* monoclinic HfO2 (P21/c), Ag on Hf's site, charge -2, spin 1/2, about C1 symmetry, nucleus: O with 4 Hf at 2.10 to 2.27 Å, 4.47 Å from the atom with the most spin: DD-PBE0 on HSE06 geometries ¹⁷O isotropic hyperfine coupling constant -4.95 MHz, electron–nuclear dipolar coupling constant T for ¹⁷O (A∥ = A_iso + 2T) -2.23 MHz, CQ(¹⁷O) -0.67 MHz, site spin magnetisation (Voronoi-cell integration) 0.013 electrons
* bilayer of α-In2Se3-type Ga2S3 (fourfold side up) on α-In2Se3-type Ga2S3 (fourfold side down) sliding from AbBcA BcAaB to AbBcA CaBbC stacking, stacking written from the bottom layer up, anion sites capitalized: optB86b-vdW (remark: not checked against measurements; this method probably binds layers somewhat too strongly) interlayer binding energy (in AbBcA BcAaB stacking) 20.56 meV/Å²
* SiHCl3* dissociation to SiHCl2* and Cl* on the Co/Si-terminated CoSi(100) surface at a preadsorbed Co coverage of 20.5 nm⁻², surface cell area 1.17 nm²: r2SCAN+rVV10//rev-vdW-DF2 (remark: not checked against measurements; the energy of spin polarization is rev-vdW-DF2's; it may split as it lands; an adsorbed state may be short-lived; the slab's lower magnetic state isn't used) ΔEr (each adsorbed species calculated separately) -2.83 eV
* 3C-SiC (F-43m), Al on Si's site next to interstitial H, 3C polytype, charge 0, Cs symmetry, local vibrational mode: the 3rd highest of 3, a bend or wag of H across its bond to C, in a phonon gap: PBEsol at r2SCAN's lattice (remark: its lab check passed, but had no case like this) mode frequency (harmonic) 665 1/cm